Simulation summary

- Hf2Pt3 (space group I4/mmm, No. 139), r2SCAN-optimized geometry: DFT-PBEsol (remark: the lattice has imaginary phonons at 295 K in one or more functionals) ballistic conductance per area (across the (001) plane) 0.447 ×10¹⁵ S/m², ballistic conductance per area (across the (100) plane) 0.584 ×10¹⁵ S/m², ballistic conductance per area (across the (110) plane) 0.613 ×10¹⁵ S/m², ballistic conductance per area (across the (101) plane) 0.583 ×10¹⁵ S/m², ballistic conductance per area (across the (111) plane) 0.613 ×10¹⁵ S/m²
- amorphous In-Ga-Zn-O (In:Ga:Zn = 2:1:1), Ga atom (bonded to 5 O; 3.30 Å from the defect) at interstitial H (charge +1; as a hydroxyl; nearest metals In at 2.5 Å, Ga at 2.7 Å, In at 2.7 Å, In at 2.8 Å and In at 3.1 Å): DFT-r2SCAN (remark: such values missed their lab check; a learned potential made the glass) quadrupole coupling C_Q of ⁷¹Ga 13.7 MHz, field-gradient asymmetry η 0.64
- O in place of one Si atom 1.5 Å below the Si-terminated CoSi2(111) surface: RPBE on rescaled rev-vdW-DF2 geometries (remark: the same calculation in rev-vdW-DF2 missed its lab check on pure metals; the thin clean slab is slightly more stable with its upper planes slid; metastable, as the impurity lies over 1 eV lower away from the site) substitution energy (O taken from gaseous H2O minus H2, Si returned to solid Si) 3.98 eV
- Pca2_1 HfO2:Al with 6.25% Al on the cation sublattice and 1.56% compensating plus 1.56% uncompensated V_O on the O sublattice, fully relaxed at zero stress, one Hf30Al2O62 special quasirandom structure, uniform switching path that exchanges the polar and spacer layers: DFT (LDA) (remark: the same calculation in r2SCAN+rVV10 missed its lab check; real films switch at far lower fields) intrinsic coercive field from the path's steepest slope (forward) 13.2 MV/cm, intrinsic coercive field from the path's steepest slope (backward) 8.4 MV/cm
- the reaction CO* → C* + O* on Ru(0001) precovered with 11.8 O per nm², 1.02 nm² cell: harmonic transition-state theory on r2SCAN+rVV10//rev-vdW-DF2 (remark: the same calculation in rev-vdW-DF2 missed its lab check on clean surfaces' barriers) log10 of the forward rate constant in s⁻¹ (200 °C) -30.8, log10 of the forward rate constant in s⁻¹ (300 °C) -23.4, log10 of the forward rate constant in s⁻¹ (400 °C) -18.2, log10 of the backward rate constant in s⁻¹ (300 °C, per site at unit coverages) -2.2, log10 of the reaction probability per collision from the gas (300 °C, if the layer doesn't block it) -23.8
- amorphous In-Zn oxide (In:Zn = 5:1), In atom (bonded to 6 O at 2.10 to 2.36 Å), defect-free, quenched sample 1: r2SCAN with semicore states (remark: such values missed their lab check, which had only other elements; a learned potential made the glass) quadrupole coupling C_Q of ¹¹⁵In 209 MHz
- perovskite-type SrTiO3 in which barium replaces 3 of the strontium atoms in 4 formula units, lowest arrangement found, (111) film at -2% biaxial strain, space group Pm, pseudocubic axes a ≤ b ≤ c, single domain at 0 K and fixed strain: DFT-PBEsol (remark: the same calculation in r2SCAN+rVV10 missed its lab check; functionals disagree on how polar it is; for one orientation of the dopants; seems to include a switch that may be irreversible; the cell is polar, so this may be a frozen ferroelectric's response; omits the quantum motion that keeps real SrTiO3 non-polar) permittivity between fields of ±1 MV/cm (normal to the film) 372, polarization induced by 1 MV/cm (normal to the film, in the stiffer sense) 5.79 μC/cm², energy density stored at 1 MV/cm (normal to the film, in the stiffer sense) 2.71 J/cm³
- AlN(10-10) slab with 2.2 HF per nm² adsorbed on its originally bare surface, A = 0.93 nm² per surface cell: HSE06//r2SCAN+rVV10 highest occupied level of the slab's upper half (relative to vacuum) -7.17 eV, lowest unoccupied level of the slab's upper half (relative to vacuum) -2.68 eV
- SiO2 on the polar faces of 4H-SiC, C atom (bonded to 1 C at 1.47 Å and 3 Si at 1.83 to 1.92 Å; bonded to the added C; 3.4 Å into the 4H-SiC from the interface at the C face (000-1) of 4H-SiC) at interstitial C (charge -1; spin moment 1 μB; 2.2 Å into the 4H-SiC from the interface at the C face (000-1) of 4H-SiC) in a stack: PBEsol ΔSCF on HSE06 geometries (remark: atoms' shifts narrowly missed their lab check; one small model of the interface) initial-state part of the C 1s shift (relative to the same atom without the defect) -0.25 eV, final-state (screening) part of the C 1s shift (relative to the same atom without the defect) -0.09 eV
- an isolated pair of neutral Y and Re atoms, lowest electronic state found, classical scattering by the repulsive part of the potential, by centre-of-mass energy: scalar-relativistic r2SCAN (remark: not checked against measurements) momentum-transfer cross section (at 100 eV) 4.80 Å², momentum-transfer cross section (at 300 eV) 3.22 Å², momentum-transfer cross section (at 1000 eV) 1.88 Å², momentum-transfer cross section (at 3000 eV) 1.04 Å²
- Σ5 (210)[001] symmetric tilt grain boundary in rock-salt HfN: DFT-PBEsol (remark: not checked against measurements) grain boundary energy 1.952 J/m²
- amorphous InGaZnO4 (a-InGaZnO4), Zn atom (neighbours O at 1.92, 1.92, 2.09 and 2.32 Å; nearest metal Zn at 2.83 Å; 2.21 Å from the defect) at an O vacancy (charge +1; the missing O was bonded to 1 In, 1 Ga and 2 Zn; nearest metals Ga at 1.9 Å, Zn at 2.2 Å, Zn at 2.3 Å, In at 2.4 Å and Zn at 3.3 Å): DFT-r2SCAN (remark: a learned potential made the glass; it may ionize in a larger cell; this form is never the stable one in HSE06) net s spin on the atom (in its PAW sphere) 0.007 electrons, net p spin on the atom (in its PAW sphere) 0.012 electrons, net d spin on the atom (in its PAW sphere) 0.014 electrons
- diamond cubic elemental silicon, complex formed by a substitutional N impurity and a substitutional Sn impurity, global-minimum configuration found for each charge state: DFT-HSE06 relaxation volume (charge 0) -12.1 Å³, slope of the formation energy with tensile biaxial strain in the (001) plane (charge 0) 93 meV/%, slope of the formation energy with tensile strain under uniaxial stress along [110] (charge 0, minimum over orientations) 2 meV/%, slope of the formation energy with tensile strain under uniaxial stress along [110] (charge 0, maximum over orientations) 85 meV/%
- gas-phase electron-impact dissociative ionization C3F6 + e⁻ → CF3⁺ + C2F3 + 2e⁻, parent molecule: hexafluoropropene: r2SCAN-D4//ωB97X-D3(BJ) thermochemical threshold energy at 0 K 13.49 eV
- Ta (space group Im-3m), P on Ta's site at the 1/2⟨111⟩ edge dislocation, Burgers vector 1/2⟨111⟩, line along ⟨112⟩, glide plane (110), one defect per 8.0 Å of line: r2SCAN on PBEsol geometries (remark: this method missed its lab check) binding energy to the dislocation (positive if they attract) 1.46 eV
- c-indium sesquioxide, oxygen divacancy, charge +2, atom: O with 4 In at 2.14 to 2.24 Å, 2.7 Å from the defect: DFT-r2SCAN (remark: the vacancy's electrons may be shared out unevenly) Bader charge of O (ground state) -1.27 e, change in the Bader charge of O (from the perfect crystal) 0.02 e